First-principles data

r2SCAN gives Ti3MoCN3 (Pmm2) a density of states within about 0.2 eV of the Fermi level of 0.419 states/eV per atom.
HSE06+D3(BJ) predicts that AsSe3S2F (P1) has an electron effective mass of 0.75 electron masses.
BEEF-vdW gives Li2CdI4 (I-42m) (remark: doubtful: the result may have an error that comes from the set-up or the analysis) a lowest optical phonon at the zone centre (negative if imaginary) of -40.19 cm⁻¹.
HSE06 predicts that KNaZnTe2 (I-4m2) has a volume of 31.9 Å³ per atom.
PBEsol predicts that GaHBr (Immm) has a formation energy of -0.36 eV per atom.
optB88-vdW predicts that ordered Ge0.75Si0.25 (P-4m2) has a volume of 23.2 Å³ per atom.
PBEsol predicts that Hf3Ti2In (Cmmm) (at 3 GPa) has a lowest optical phonon at the zone centre (negative if imaginary) of 101.2 cm⁻¹.
SevenNet-0 (machine-learned potential) gives CdCuOS (P4/nmm) a lowest optical phonon at the zone centre (negative if imaginary) of 39.20 cm⁻¹.
PBEsol gives ZrWIr6 (P-6m2) (on the lattice of TaWIr6) a density of states within about 0.2 eV of the Fermi level of 0.408 states/eV per atom.
optB88-vdW predicts that RuNiZnGa (F-43m) has a volume of 13.1 Å³ per atom.
r2SCAN gives RbLiSnCl6 (P312) (-1.6% biaxial strain in the (0001) plane) a computed smallest direct gap of 3.622 eV.
SG4 predicts that BaMgAg (P-6m2) has a density of states within about 0.2 eV of the Fermi level of 0.677 states/eV per atom, a mean Fermi velocity of 5.150 10⁵ m/s, a Drude plasma energy (mean over directions) of 4.225 eV, a Drude plasma energy (in the basal plane) of 4.626 eV, a Drude plasma energy (along c) of 3.279 eV and a resistivity times mean free path, ρλ (mean over directions) of 17.02 10⁻¹⁶ Ω m².
SevenNet-l3i5 (machine-learned potential) gives Y6C3SeS2 (C2/m) a transverse speed of sound in a polycrystal of 3.538 km/s and an elastic Debye temperature of 435.1 K.
PBEsol gives Y6In2GaP3 (C2/m) (+1% biaxial strain in the (010) plane) a density of states within about 0.4 eV of the Fermi level of 0.501 states/eV per atom, an energy relative to the unstrained cell of 1.991 meV/atom and a mean in-plane stress, positive in tension of 1.220 GPa.
PBEsol+U predicts that VInF3 (Pm-3m) has a largest spin moment on one atom of 2.734 μB.
r2SCAN predicts that ordered In0.75Al0.25As0.5Sb0.5 (P3m1) has a volume of 30.3 Å³ per atom.